{"compound": "the reaction Ru(CH2CHCHCH2)(PhEt)* → Ru(CH2CHCHCH2)* + PhEt* on Ru(10-11)", "system": "PhEt: ethylbenzene", "method": "harmonic transition-state theory on r2SCAN+rVV10//rev-vdW-DF2", "remark": "the same calculation in rev-vdW-DF2 missed its lab check on barriers", "lg(k_rev/s⁻¹) at 300 °C, site-normalised, unit coverages": 8.5}